Crystal	Symmetry	Method	Debye temperature from elastic constants [K]
Na₂CdSiSeTe₃	Cm	DFT-PBEsol	140.3